{"compound": "BaNiZr2N4", "space_group": "Cmcm", "method": "r²SCAN", "magnitude of e²qQ/h at the Ni site [MHz]": 10.4, "highest ν_NQR(Ni) [MHz]": 5.44, "electric field gradient (EFG) Vzz at zirconium nuclei [×10²¹ V/m²]": 2.81, "EFG asymmetry (Zr)": 0.39, "magnitude of e²qQ/h at the Zr site [MHz]": 12.0, "highest ν_NQR(Zr) [MHz]": 3.49}
{"compound": "La5Co2Sb", "space_group": "I4/mcm", "method": "r²SCAN", "magnitude of e²qQ/h at the Sb site [MHz]": 13.0, "highest ν_NQR(Sb) [MHz]": 3.47}
{"compound": "VFeNiRu", "space_group": "Pmmm", "method": "r²SCAN", "magnitude of e²qQ/h at the Ru site [MHz]": 72.0, "highest ν_NQR(Ru) [MHz]": 21.6}
{"compound": "rubidium lanthanum tungstate (RbLaW2O8)", "space_group": "C2/m", "method": "r²SCAN", "magnitude of e²qQ/h at the La site [MHz]": 25.3, "highest ν_NQR(La) [MHz]": 4.90}
{"compound": "La2Cu4ZnGe3", "space_group": "P-4m2", "method": "r²SCAN", "magnitude of e²qQ/h at the Zn site [MHz]": 7.04, "highest ν_NQR(Zn) [MHz]": 2.11}
{"compound": "BaSc2As2", "space_group": "I4/mmm", "method": "r2SCAN+rVV10", "magnitude of e²qQ/h at the Sc site [MHz]": 10.0, "highest ν_NQR(Sc) [MHz]": 2.15, "electric field gradient (EFG) Vzz at arsenic nuclei [×10²¹ V/m²]": 3.11, "EFG asymmetry (As)": 0.00, "magnitude of e²qQ/h at the As site [MHz]": 23.4, "highest ν_NQR(As) [MHz]": 11.7}
{"compound": "KLa2RuO6", "space_group": "P2_1/c", "method": "r²SCAN", "magnitude of e²qQ/h at the La site [MHz]": 83.3, "highest ν_NQR(La) [MHz]": 16.5, "electric field gradient (EFG) Vzz at ruthenium nuclei [×10²¹ V/m²]": -3.54, "EFG asymmetry (Ru)": 0.36, "magnitude of e²qQ/h at the Ru site [MHz]": 39.3, "highest ν_NQR(Ru) [MHz]": 11.5}
{"compound": "RbKZn2AsP", "space_group": "P3m1", "method": "r2SCAN+rVV10", "magnitude of e²qQ/h at the K site [MHz]": 2.26, "highest ν_NQR(K) [MHz]": 1.13, "electric field gradient (EFG) Vzz at arsenic nuclei [×10²¹ V/m²]": -3.39, "EFG asymmetry (As)": 0.00, "magnitude of e²qQ/h at the As site [MHz]": 25.5, "highest ν_NQR(As) [MHz]": 12.7}
{"compound": "Cs2KRuCl6", "space_group": "Fm-3m", "method": "r2SCAN+rVV10", "magnitude of e²qQ/h at the K site [MHz]": 0.047, "highest ν_NQR(K) [MHz]": 0.024, "electric field gradient (EFG) Vzz at ruthenium nuclei [×10²¹ V/m²]": 18.5, "EFG asymmetry (Ru)": 0.05, "magnitude of e²qQ/h at the Ru site [MHz]": 206, "highest ν_NQR(Ru) [MHz]": 61.7}
{"compound": "Eu4Sb2O", "space_group": "I4/mmm", "method": "r2SCAN+rVV10", "magnitude of e²qQ/h at the O site [MHz]": 2.43, "highest ν_NQR(O) [MHz]": 0.730}
{"compound": "Ca2GaGe", "space_group": "P2_1/m", "method": "r²SCAN", "magnitude of e²qQ/h at the Ge site [MHz]": 8.60, "highest ν_NQR(Ge) [MHz]": 1.43}
{"compound": "Ti10GaSb6", "space_group": "P-31m", "method": "r²SCAN", "magnitude of e²qQ/h at the Sb site [MHz]": 123, "highest ν_NQR(Sb) [MHz]": 33.8}
{"compound": "SrCaPb2Br8", "space_group": "P2/m", "method": "r2SCAN+rVV10", "magnitude of e²qQ/h at the Ca site [MHz]": 0.516, "highest ν_NQR(Ca) [MHz]": 0.101, "electric field gradient (EFG) Vzz at lead nuclei [×10²¹ V/m²]": -3.83, "EFG asymmetry (Pb)": 0.59}
{"compound": "Cs2TaCl6", "space_group": "Fm-3m", "method": "r2SCAN+rVV10", "magnitude of e²qQ/h at the Ta site [MHz]": 2096, "highest ν_NQR(Ta) [MHz]": 449, "electric field gradient (EFG) Vzz at chlorine nuclei [×10²¹ V/m²]": 7.62, "EFG asymmetry (Cl)": 0.39, "magnitude of e²qQ/h at the Cl site [MHz]": 15.0, "highest ν_NQR(Cl) [MHz]": 7.71}
{"compound": "Gd2Mo2C3", "space_group": "C2/m", "method": "r²SCAN", "magnitude of e²qQ/h at the Mo site [MHz]": 9.76, "highest ν_NQR(Mo) [MHz]": 2.87}
{"compound": "Sr2ScAg3Sb4", "space_group": "P-4m2", "method": "r2SCAN+rVV10", "magnitude of e²qQ/h at the Sc site [MHz]": 1.82, "highest ν_NQR(Sc) [MHz]": 0.390}
{"compound": "C14H18Cl2HgN2", "space_group": "P-4b2", "method": "r2SCAN+rVV10", "magnitude of e²qQ/h at the Cl site [MHz]": 11.6, "highest ν_NQR(Cl) [MHz]": 5.82}
{"compound": "BaCaGa", "space_group": "C2/m", "method": "r²SCAN", "magnitude of e²qQ/h at the Ca site [MHz]": 1.33, "highest ν_NQR(Ca) [MHz]": 0.284, "electric field gradient (EFG) Vzz at gallium nuclei [×10²¹ V/m²]": 2.14, "EFG asymmetry (Ga)": 0.39, "magnitude of e²qQ/h at the Ga site [MHz]": 8.83, "highest ν_NQR(Ga) [MHz]": 4.52}
{"compound": "ScGeSe", "space_group": "P4/nmm", "method": "r²SCAN", "magnitude of e²qQ/h at the Ge site [MHz]": 55.2, "highest ν_NQR(Ge) [MHz]": 9.20, "electric field gradient (EFG) Vzz at selenium nuclei [×10²¹ V/m²]": -3.35, "EFG asymmetry (Se)": 0.00}
{"compound": "Zr2Ni2Ge", "space_group": "C2/c", "method": "r²SCAN", "magnitude of e²qQ/h at the Ni site [MHz]": 10.1, "highest ν_NQR(Ni) [MHz]": 5.11, "electric field gradient (EFG) Vzz at germanium nuclei [×10²¹ V/m²]": -2.66, "EFG asymmetry (Ge)": 0.19, "magnitude of e²qQ/h at the Ge site [MHz]": 12.6, "highest ν_NQR(Ge) [MHz]": 2.09}
{"compound": "CsLi2AcBi2", "space_group": "P-3m1", "method": "r2SCAN+rVV10", "magnitude of e²qQ/h at the Bi site [MHz]": 48.6, "highest ν_NQR(Bi) [MHz]": 8.10}
{"compound": "SrNi", "space_group": "Cmcm", "method": "r²SCAN", "magnitude of e²qQ/h at the Ni site [MHz]": 11.0, "highest ν_NQR(Ni) [MHz]": 5.54}
{"compound": "KNaCe2S4", "space_group": "Imma", "method": "r2SCAN+rVV10", "magnitude of e²qQ/h at the Na site [MHz]": 0.409, "highest ν_NQR(Na) [MHz]": 0.207}
{"compound": "Ag2ZnAl", "space_group": "Cm", "method": "r²SCAN", "magnitude of e²qQ/h at the Al site [MHz]": 2.03, "highest ν_NQR(Al) [MHz]": 0.596}